Simulation summary

Task: estimate the HSE06 hybrid DFT result for cubic WNi$_7$ [Fm$\bar{3}$m] (+0.8% axial strain in the [111] direction).
Answer: calculated band gap 0.00 eV

Task: estimate the mBJ result for orthorhombic ZrSeTe [I2$_1$2$_1$2$_1$].
Answer: onset of strong absorption (10 per μm) 2.018 eV, reflectance at 589 nm 30.38 %, refractive index at 589 nm 3.361, extinction coefficient at 589 nm 0.539, refractive index at 193 nm 1.273 and extinction coefficient at 193 nm 1.175